Calculated properties

compound	space group	method	remark	bulk modulus divided by modulus of rigidity	longitudinal sound velocity [km/s]	shear-wave speed c$_{s}$ [km/s]	mean sound speed [km/s]	Debye characteristic temperature [K]	amorphous limit of the lattice thermal conductivity [W m-1 K-1]
Ca$_{2}$CrHfO$_{6}$	P2$_{1}$/c	r2SCAN+U	-	1.77	7.42	4.21	4.68	616	1.7
NiIr2Zn3	Cmmm	DFT (r2SCAN)	metallic, and in good metals electrons carry most of the heat	2.44	4.85	2.50	2.80	354	0.99
NiRh$_{2}$Zn	I-4m2	DFT (r2SCAN)	metallic, and in good metals electrons carry most of the heat	2.67	5.57	2.78	3.12	398	1.1
ZrCu$_{6}$Al$_{6}$	Immm	DFT (r2SCAN)	metallic, and in good metals electrons carry most of the heat	1.57	6.56	3.85	4.27	530	1.4
Li$_{5}$Ca$_{9}$(BO$_{3}$)$_{7}$F$_{2}$	P1	DFT (r2SCAN)	-	2.54	7.01	3.56	3.99	526	1.5
Mg$_{3}$RhPd$_{2}$	P-3m1	DFT (r2SCAN)	metallic, and in good metals electrons carry most of the heat	1.86	5.26	2.94	3.27	393	1.0
Ba4TeSe2S	Imma	r2SCAN+rVV10	-	1.73	3.78	2.16	2.40	214	0.41
Sr$_{2}$ScGaO$_{5}$	Cmc2$_{1}$	DFT (r2SCAN)	-	1.80	5.48	3.09	3.44	429	1.1
Na$_{3}$AlP$_{2}$	Ibam	DFT (r2SCAN)	-	1.66	5.22	3.02	3.35	355	0.79
Ba3Zn8Ga3	C2/m	DFT (r2SCAN)	metallic, and in good metals electrons carry most of the heat	1.71	3.69	2.11	2.35	248	0.55
Ba$_{2}$RhPtSn$_{4}$	Amm2	DFT (r2SCAN)	metallic, and in good metals electrons carry most of the heat	2.46	3.38	1.74	1.95	193	0.42
ZrFe6Sn6	P6/mmm	DFT (r2SCAN)	metallic, and in good metals electrons carry most of the heat	1.71	4.90	2.81	3.12	360	0.88
Mg$_{2}$Pt$_{4}$Cu$_{2}$B	I4/mmm	DFT (r2SCAN)	metallic, and in good metals electrons carry most of the heat	3.48	4.33	1.97	2.23	276	0.80
SrLa2Zn	P4/mmm	DFT (r2SCAN)	metallic, and in good metals electrons carry most of the heat	1.75	3.13	1.78	1.98	177	0.34
La$_{2}$Rh$_{4}$Ga$_{3}$Al	P-4m2	DFT (r2SCAN)	metallic, and in good metals electrons carry most of the heat	3.64	4.56	2.04	2.31	258	0.68
Sc$_{2}$ZrSnC	P4/mmm	DFT (r2SCAN)	metallic, and in good metals electrons carry most of the heat	1.38	6.49	3.94	4.35	489	1.1
Sb$_{2}$OTe$_{2}$	C2/m	r2SCAN+rVV10	-	1.66	2.83	1.63	1.81	178	0.37
K$_{2}$MgF$_{4}$	I4/mmm	DFT (r2SCAN)	-	1.88	5.63	3.14	3.49	425	1.1
Ba6IrIn2	P21/c	DFT (r2SCAN)	metallic, and in good metals electrons carry most of the heat	2.02	2.26	1.23	1.37	113	0.20
Ag2HfAs2O6	C2/m	DFT (r2SCAN)	-	2.03	3.82	2.09	2.33	270	0.68
Y2Pt6Al	C2/m	DFT (r2SCAN)	metallic, and in good metals electrons carry most of the heat	2.93	4.17	2.02	2.27	258	0.66
AgCuOS	P2$_{1}$/m	DFT (r2SCAN)	metallic, and in good metals electrons carry most of the heat	3.56	4.26	1.93	2.17	261	0.74
C$_{16}$H$_{28}$Mg$_{3}$N$_{2}$O$_{24}$	P-1	r2SCAN+rVV10	-	2.05	5.57	3.03	3.38	489	1.5
LiMnO4	Cmcm	DFT (r2SCAN)	-	1.41	4.64	2.80	3.10	404	1.1
SrGe$_{2}$	R-3m	DFT (r2SCAN)	metallic, and in good metals electrons carry most of the heat	1.43	4.48	2.70	2.98	300	0.63
Ba2Pd3AuGa4	P-4m2	DFT (r2SCAN)	metallic, and in good metals electrons carry most of the heat	5.14	3.37	1.32	1.50	160	0.43
C$_{30}$H$_{34}$Co$_{2}$N$_{4}$O$_{8}$	P-1	r2SCAN+rVV10	-	2.49	4.10	2.10	2.35	338	1.1
Hf$_{6}$Ni$_{7}$Al$_{16}$	Fm-3m	DFT (r2SCAN)	metallic, and in good metals electrons carry most of the heat	1.38	6.21	3.77	4.16	506	1.3
Bi$_{4}$Se$_{5}$S	C2/m	r2SCAN+rVV10	-	1.68	2.96	1.70	1.89	182	0.37
WN$_{2}$	Fd-3m	DFT (r2SCAN)	-	4.65	6.07	2.48	2.81	284	0.71
USr2K3S6	C2/m	r2SCAN+rVV10	-	1.63	4.40	2.56	2.84	279	0.58
Ca$_{2}$MnPt$_{4}$Si$_{3}$	P-4m2	DFT (r2SCAN)	metallic, and in good metals electrons carry most of the heat	4.61	4.24	1.74	1.97	225	0.63